Simulation summary

amorphous SiO2 with 4.1 OH per nm², reaction O-[C6H12BO2]* + MoCl5 → O-MoCl4* + [C6H12BO2]Cl at a full inhibitor layer of pinacolborane (bound by HBpin + H* → BC6H12O2* + H2; 2.8 per nm²), less one molecule per cell,, 1.45 nm² cell, gas at 10 Pa | transition-state theory on HSE06-D3(BJ)//r²SCAN+rVV10 (remark: not checked against measurements; one patch of a glass that a learned potential made; the slab has a lower form; with estimated vibrations) | common logarithm of the forward reaction rate coefficient (per second, from the adsorbed state) at 400 °C: -2.6
hydroxylated ZrO$_{2}$(-111) in the monoclinic phase, with 4.5 bridging OH/nm², reaction [C4H8O]H* + MoO2Cl2 → [C4H8O]MoOCl2(OH)* at a full inhibitor layer of butanal (bound by butanal + H* → C4H9O*; 3.0 per nm²), less one molecule per cell,, 1.33 nm² cell, gas at 10 Pa | transition-state theory on optB88-vdW//r²SCAN+rVV10 (remark: not checked against measurements; with estimated vibrations) | common logarithm of the forward reaction rate coefficient (per second, from the adsorbed state) at 400 °C: -2.9
bare Cu(111) slab, reaction Hf(NMe2)4 → Hf(NMe2)3* + NMe2* (Hf(NMe2)4 = tetrakis(dimethylamido)hafnium) at a full inhibitor layer of methanethiol (bound by MeSH → CH3S* + ½ H2; 6.1 per nm²), 1.48 nm² cell, gas at 10 Pa | transition-state theory on optB88-vdW//r²SCAN+rVV10 (remark: not checked against measurements; a surface atom is drawn up, over an unknown barrier; an unconfirmed saddle; with estimated vibrations) | common logarithm of the forward reaction rate coefficient (per second, from the adsorbed state) at 250 °C: -9.4
OH-terminated amorphous HfO$_{2}$ (6.7 OH nm⁻²), reaction O-[C3H9Si]* + Hf(NMe2)4 → O-Hf(NMe2)3* + [C3H9Si]NMe2 (Hf(NMe2)4 = tetrakis(dimethylamido)hafnium) at a full inhibitor layer of chlorotrimethylsilane (bound by SiMe3Cl + H* → SiC3H9* + HCl; 2.5 per nm²), 1.19 nm² cell, gas at 10 Pa | transition-state theory on rev-vdW-DF2//r²SCAN+rVV10 (remark: not checked against measurements; an unconfirmed saddle; one patch of a glass that a learned potential made; other bonds change too; with estimated vibrations) | common logarithm of the forward reaction rate coefficient (per second, from the adsorbed state) at 250 °C: -10.9
bare TiN(100), reaction [C5H4N]* + Ru(EtCp)(dmpd) → dmpd* + [C5H4N]Ru(EtCp)* (Ru(EtCp)(dmpd) = (2,4-dimethylpentadienyl)(ethylcyclopentadienyl)ruthenium) at a full inhibitor layer of pyridine (bound by pyridine → C5H4N* + ½ H2; 4.5 per nm²), less one molecule per cell,, 1.78 nm² cell, gas at 10 Pa | transition-state theory on optB88-vdW//r²SCAN+rVV10 (remark: not checked against measurements; a structure isn't fully relaxed; from a constrained structure, not a true saddle; its electronic state is in doubt; with estimated vibrations) | common logarithm of the forward reaction rate coefficient (per second, from the adsorbed state) at 250 °C: -51.2
OH-terminated amorphous Al$_{2}$O$_{3}$ (7.2 OH nm⁻²), reaction O-H* + MoCl5 → O-MoCl4* + HCl at a full inhibitor layer of methanethiol (bound by MeSH + OH* → CH3S* + H2O; 4.5 per nm²), less one molecule per cell,, 1.11 nm² cell, gas at 10 Pa | transition-state theory on HSE06-D3(BJ)//r²SCAN+rVV10 (remark: not checked against measurements; an unconfirmed saddle; one patch of a glass that a learned potential made; the slab has a lower form; with estimated vibrations) | common logarithm of the forward reaction rate coefficient (per second, from the adsorbed state) at 400 °C: -3.4
bare W(110) slab, reaction Si2Cl6 → Si2Cl5* + Cl* at a full inhibitor layer of (dimethylamino)trimethylsilane (bound by SiMe3(NMe2) → SiC5H14N* + ½ H2; 2.0 per nm²), 1.48 nm² cell, gas at 10 Pa | transition-state theory on rev-vdW-DF2//r²SCAN+rVV10 (remark: not checked against measurements; from a constrained structure, not a true saddle; the inhibitors move aside, over an unknown barrier; the rate leaves out the wait in a deeper state, so may be far too fast; the top may be a constrained point on the way into the layer; with estimated vibrations) | common logarithm of the forward reaction rate coefficient (per second, from the adsorbed state) at 400 °C: 2.4
amorphous Si3N4 with 4.3 NH2 and 4.3 NH per nm², reaction N-H* + SiH3(NSi2H6) → N-SiH3* + disilazane, 1.16 nm² cell, gas at 10 Pa | transition-state theory on rev-vdW-DF2//r²SCAN+rVV10 (remark: this method missed its lab check on sticking probabilities; its edge-sharing tetrahedra may be unusually reactive; one patch of a glass that a learned potential made; the slab has a lower form; with estimated vibrations) | common logarithm of the forward reaction rate coefficient (per second, from the adsorbed state) at 250 °C: 3.2